{"formula": "gaseous Al(SH)⁻", "case": "doublet, anion of: (sulfanyl)aluminium", "xc": "ωB97X-D3(BJ)", "remark": "more diffuse functions might bind the anion more", "distance between Al and S [Å]": 2.331}